According to rev-vdW-DF2, the band of the Si-O stretch of OH bonded to Ru and Si (one mode per cell) at the reacting site after the step O-H* + Ru(EtCp)(dmpd) → O-Ru(EtCp)* + Hdmpd (dmpd = 2,4-dimethylpentadienyl) on (101) surface of α-cristobalite SiO2 with 4.9 Q³ silanols/nm² (cell covering 1.6 square nanometres) (remark: the product may have lower forms) has a mean internuclear distance r of the bonds taking part in the stretch of 1.675 angstrom.